First-principles data

rSCAN run on ScFeCl6, sheet finished: total magnetic moment per atom = 0.62 μ_B/atom
PBE+U run on Sr₂La₂Cr₄O₁₁ [Cmmm, No. 65] finished: total magnetic moment per atom = 0.00 μ_B/atom
PBE run on cubic perovskite lanthanum ferrite finished: total magnetic moment per atom = 0.61 μ_B/atom [observed: LaFeO3 (orthorhombic perovskite, Pnma): saturation moment per atom 0.0088 μB (single crystal, in a saturating field, weak ferromagnetic moment of canted antiferromagnet, bulk)]
PBE run on CaTiCo₁₀ [P6/mmm, No. 191] (remark: doubtful) finished: total magnetic moment per atom = 1.16 μ_B/atom
PBEsol run on fcc cobalt finished: total magnetic moment per atom = 1.61 μ_B/atom [observed: saturation moment per atom 1.7 μB (fcc, bulk phase value)]
WC run on TiMo₂ReS₈ [P3m1, No. 156], under biaxial strain of +3% in the (0001) plane finished: total magnetic moment per atom = 0.00 μ_B/atom
PBE+U run on Li₆MnO₄ [P4₂/nmc, No. 137] finished: total magnetic moment per atom = 0.46 μ_B/atom
r2SCAN run on NiAs-type CrSb [P63/mmc], spins ferromagnetic finished: total magnetic moment per atom = 1.55 μ_B/atom
PBE run on rock salt iron mononitride (remark: not the ground state) finished: total magnetic moment per atom = 1.11 μ_B/atom
r2SCAN run on iron monoboride (FeB) [Pnma, No. 62], +2.4% [010] uniaxial strain finished: total magnetic moment per atom = 0.85 μ_B/atom [observed: unstrained FeB (FeB type, Pnma): saturation moment per atom 0.56 μB (bulk magnetic measurements)]
HSE06 run on Ba2NaOsO6 [Fm-3m] finished: total magnetic moment per atom = 0.10 μ_B/atom [observed: saturation moment per atom 0.02 μB (double perovskite)]
r2SCAN run on Ni₃Fe [I4/mmm, No. 139] finished: total magnetic moment per atom = 1.24 μ_B/atom [observed: Ni3Fe (Cu3Au type, Pm-3m): saturation moment per atom 1.2 μB (0 K, ordered state)]